Calculated properties

formula & case & method & remark & N 1s binding energy shift with respect to the same atom without the defect [eV] \\
\hline
slab of GaN with Si3N4-covered polar faces & N atom (bonded to 4 Ga at 1.91 to 2.00 Å; 2.4 Å from the defect's centre; 3.2 Å into the GaN from the interface at the N face (000-1) of GaN) at interstitial H (charge -1; 4.6 Å into the GaN from the interface at the N face (000-1) of GaN) in a stack & r²SCAN ΔSCF on HSE06 geometries & atoms' shifts narrowly missed their lab check; one small model of the interface & -0.86 \\